the gas-phase dissociative electron attachment e⁻ + Ti(NMe2)3(O2CH) → Ti(NMe2)3⁻ + O2CH was studied in B2GP-PLYP-D3(BJ)//ωB97X-D3(BJ) (remark: not checked against measurements; a ground state's spin is unsure), where its thermodynamic energy threshold E_thr at 0 K equals 5.47 eV.
Within r2SCAN+rVV10, the etch step (*Ge)3GeI + I2(g) → (*Ge)2GeI2 + *GeI (I2 breaking the Ge-Ge back bond) on Ge(111), with one H on each top Ge atom (1.25 nm² cell) (remark: a ligand bridges two atoms, which the equation doesn't show; other bonds change too) is found to have a change in zero-point energy from the separated reactants to the product of 0.00 eV.
A B dopant on a C site adjacent to a B dopant on a Si site in zinc blende SiC (3C polytype, charge -1, spin 1/2, about C3v symmetry, nucleus: Si with 4 C at 1.89 to 1.90 Å, 4.66 Å from the atom with the most spin, mean of 3 alike) was studied in DD-PBE0 on HSE06 geometries (remark: the isotropic part lacks core polarization), where its isotropic part of the ²⁹Si hyperfine tensor equals -26.1 MHz and its axial spin-dipolar term b of the ²⁹Si A-tensor (A∥ = a_iso + 2b) equals -3.75 MHz.
An O atom (bonded to 1 In and 3 Zn; 3.71 Å from the defect) at interstitial H (charge -1; as a hydroxyl; nearest metals Zn at 2.3 Å, Zn at 2.5 Å, Zn at 2.7 Å, In at 2.7 Å and In at 2.7 Å) in amorphous In-Zn oxide (In:Zn = 1:3) was studied in r2SCAN meta-GGA (remark: not checked against measurements; a learned potential made the glass; it may ionize in a larger cell; metals trap two of the electrons, and in HSE06 such forms are almost never as stable as charge +1; without the cell's charged background, about 0.2 eV higher per unit of positive charge; with the core hole its sign may differ), where its initial-state O 1s binding energy relative to the average for oxygen in the defect-free film equals -0.06 eV and its initial-state O 1s core-level shift (CLS) from the same atom's binding energy in the pristine structure equals -0.10 eV.
The etch step (*NH)2(*O)SiF + HF(g) → (*NH)(*O)SiF2 + *NH2 (HF breaking the Si-N back bond, with a neighbouring group of the surface as the proton's relay) on amorphous Si2N2O with 1.7 NH2, 3.4 OH and 3.4 NH per nm² (at a site where one Si atom starts bonded to F at 1.59, O at 1.64, N at 1.69, N at 1.71 Å, 1.18 nm² cell) was studied in HSE06-D3(BJ)//r2SCAN+rVV10 (remark: not checked against measurements; one patch of a glass that a learned potential made; one site of one small amorphous model; the surface is metastable, as it has a lower form), where its E_ads before reaction (negative = bound) equals -0.89 eV.
Within PBEsol on HSE06 geometries, N on O's site next to N on O's site in alpha-quartz GeO2 [P3121] (charge -1, spin 1/2, about C1 symmetry, nucleus: Ge with 3 O at 1.74 to 1.76 Å and 1 N at 1.81 Å, 1.81 Å from the atom with the most spin) (remark: this charge is never the stable one; the isotropic part lacks core polarization) is found to have an isotropic component of the germanium-73 hyperfine tensor of 19.3 MHz and a ⁷³Ge axial hyperfine parameter b (defined by A∥ = a + 2b) of -0.54 MHz.
an adatom of N on free-standing monolayer ZrNCl (β) was studied in r2SCAN+rVV10 (remark: the same atoms are lower as another defect; such values missed their lab check), where its (+/0) defect level above the top of the valence band equals -0.17 eV, its (+/0) defect level below the bottom of the conduction band equals 2.36 eV and its charge-state transition energy E(+1/0) on the absolute vacuum scale equals -7.12 eV.
thermal ALD of Pt from Pt(MeCp)(CH3)3 and O2 (precursor first) on Pt(111) (doses: 10 Pa for 2 s then 100 Pa for 10 s, with 5 s purges) was studied in a mean-field microkinetic model on optB88-vdW//rev-vdW-DF2 (worse than guessing on published processes) (remark: this model missed its lab check; the model has no sink for the precursor's carbon, so any that stays limits growth), where its T_low of the atomic layer deposition window, scanned from 50 to 400 °C equals 250 °C.
Within HSE06 hybrid DFT, an Ag dopant on an Al site in α-Al2O3 (charge 0, spin 1, about C3 symmetry, nucleus: Al with 6 O at 1.86 to 1.99 Å, 2.72 Å from the atom with the most spin) (remark: the isotropic part lacks core polarization) is found to have a ²⁷Al Fermi contact coupling A_iso of -4.71 MHz and a ²⁷Al dipolar hyperfine coupling b (A_∥ = a_iso + 2b) of 0.46 MHz.
Rh on Al's site in CuAu-ordered GaAlAs2 [P-4m2] (an ordered alloy) was studied in r2SCAN meta-GGA (remark: this charge state isn't settled), where its nearest-neighbour distance d_NN of Rh (neighbour: As), charge 0 equals 2.40 Å and its off-center displacement of Rh (charge state 0) equals 0.01 Å.
the Al(CH3)3···HOSiH2OSiH2OH reactant complex on the gas-phase pathway to Al(OSiH2OSiH2OH)(CH3)2 + CH4 (singlet; path: direct proton transfer from the second OH; second reactant: a molecular model of a pair of neighbouring silanols; surface modeled: silica) was studied in ωB97M-V//ωB97X-D3(BJ) (remark: not checked against measurements), where its enthalpy relative to the separated reactants at 298 K equals -78.7 kJ mol⁻¹.
a SrZrO3/BaZrO3 superlattice (perovskite structure, (110) orientation) (layering 1/1 (cation planes), stress-free, SG P42/nmc, pseudocubic frame with a ≤ b, single-domain, 0 K, clamped lattice) was studied in r2SCAN+rVV10 with PBEsol's Born charges and ε∞ (remark: not checked against measurements; functionals disagree on whether it's polar), where its avg. static dielectric constant κ equals 70.2, its out-of-plane static dielectric constant equals 41.7, its static dielectric constant along a equals 41.7, its static κ along the b axis equals 41.7 and its total (ionic + electronic) dielectric constant in the c direction equals 127.
V- and N-doped o-ZrO2 (Pca2₁), V on 3.12% of cation sites and N on 1.56% of anion sites (no applied stress, one SQS realization with cell contents Zr31VO63N) was studied in r2SCAN+rVV10 (remark: not checked against measurements), where its direction-averaged optical permittivity equals 5.15.
Within HISS, a C dangling bond (backed by three Si, a C adatom over a second-layer C) with P in place of the C near the interface of SiO2 on the polar faces of 4H-SiC (depth 0.4 Å from interface 1 into amorphous SiO2, 4H-SiC Si face (0001)) (remark: one site in one model; one charge is only metastable; the same calculation in HSE06 missed its lab check) is found to have a 0/-1 trap level above the valence band edge of 4H-SiC of 4.05 eV and a -1/-2 trap level above the valence band edge of 4H-SiC of 4.25 eV.
Within r2SCAN+rVV10, the reaction O-Al(NMe2)2* + NH3 → O-Al(NH2)(NMe2)* + HNMe2 (co-reactant's ligand exchange; following O-H* + Al(NMe2)3 → O-Al(NMe2)2* + HNMe2; the grafted Al is bonded to one O and one OH of the surface) on α-cristobalite SiO2(101) with 4.9 single silanols per nm² (1.63 nm² cell) is found to have a vacuum-referenced highest occupied level of the unreacted slab of -5.39 eV, a lowest unoccupied orbital energy of the unreacted slab on the vacuum scale of -1.24 eV, a post-reaction HOMO level of the slab relative to E_vac (any gaseous by-product removed) of -5.37 eV and a lowest unoccupied energy level of the product slab with respect to vacuum, without any gaseous by-product of -1.30 eV.
A B dopant on a Be site in wurtzite BeO [P63mc] (net spin moment: 0 μB for charge +1, 1 μB for charge 0) was studied in r2SCAN meta-GGA (remark: one charge is never the lowest (negative U); this method missed its lab check), where its (+/0) defect level above the top of the valence band equals 7.20 eV and its (+/0) defect level below the bottom of the conduction band equals 1.36 eV.
Within rev-vdW-DF2//r2SCAN+rVV10, the removal of one surface atom as IrBr3(g) on Ir(100) slab, initially bare, with Br surface coverage of 6.8 atoms per square nanometre (1.18 nm^2 surface supercell) (remark: not checked against measurements; an upper bound) is found to have a removal energy of the most easily removed site found, with surface species providing any ligands of 7.85 eV.
the reaction MoO2I* → MoO2* + I* on Si-terminated Mo5Si3(110) was studied in RPBE//rev-vdW-DF2 (remark: this method puts whole depositions too far uphill), where its reaction energy with each species adsorbed separately equals -0.18 eV.
the reaction NiCp(NO)(g) + 5 O2(g) → Ni(s) + 5 CO2(g) + 3/2 H2(g) + 1/2 N2(g) + H2O(g) was studied in CCSD(T) with measured sublimation enthalpies, where its reaction enthalpy at 298 K equals -24.25 eV.
Within PBEsol ΔSCF on r2SCAN+rVV10 geometries, a C atom (in a molecule with no bond to the surface; bonded to 3 H and C; one of 3 alike) of intact adsorbed GaEt3 on bare Rh(111) (coverage 1.01 per nm²) (remark: its lab check passed, but had no case like this; at best metastable, as a reacted form is lower; a charge-transfer final state, so the main line may lie higher) is found to have a C 1s binding energy (referenced to the Fermi level, calibrated to one measured line) of 284.29 eV.
Within transition-state theory with Eckart tunneling on CCSD(T)//ωB97X-D3(BJ), SiCl(CH3)3 + SiHCl → CH3SiHClSiCl(CH3)CH3 (insertion, gas phase) (remark: the same calculation in ωB97M-V missed its lab check on rates; may be far slower at low pressure) is found to have a log10 k at 100 °C (high-pressure limit, k in cm³ molecule⁻¹ s⁻¹) of -25.3, a log10 k at 200 °C (high-pressure limit, k in cm³ molecule⁻¹ s⁻¹) of -23.1, a log10 k at 300 °C (high-pressure limit, k in cm³ molecule⁻¹ s⁻¹) of -21.7 and a log10 k at 400 °C (high-pressure limit, k in cm³ molecule⁻¹ s⁻¹) of -20.7.
An O atom (bonded to 4 In; 3.93 Å from the defect) at interstitial H (charge -1; as a hydroxyl; nearest metals In at 2.5 Å, In at 2.6 Å, In at 2.7 Å, In at 2.8 Å and In at 2.9 Å) in amorphous In2O3 (a-In2O3) was studied in r2SCAN meta-GGA (remark: such values missed their lab check; a learned potential made the glass; it may ionize in a larger cell; metals trap two of the electrons, and in HSE06 such forms are almost never as stable as charge +1; includes a lasting rearrangement of the glass), where its C_Q (e²qQ/h) of ¹⁷O equals 1.58 MHz and its η_Q equals 0.53.
heavily doped InP (F-43m) with 3.12% substitution of In by Pb ([Pb] = 6.1×10²⁰ cm⁻³) (non-SOC calculation, ordered array of charge-neutral dopants, undoped r2SCAN+rVV10 cell parameters) was studied in TASK on r2SCAN geometries (remark: not checked against measurements), where its calculated average majority-spin Pb s-level energy in the gap above the valence-band edge equals 1.16 eV, its calculated bottom of the majority-spin Pb s level in the gap above the valence band edge equals 0.95 eV, its calculated top of the majority-spin Pb s level in the gap above the valence band edge equals 1.22 eV, its occupancy of the majority-spin in-gap Pb s level equals 98 % and its percentage of the majority-spin Pb s in-gap level residing on the Pb atom equals 28 %.
the unimolecular dissociation pathway SbH2(NiPr2)⁻ → NiPr2⁻ + SbH2 in vacuum was studied in ωB97M-V//ωB97X-D3(BJ) (remark: not checked against measurements; the ion is at best metastable), where its dissociation energy D_0 equals 0.97 eV.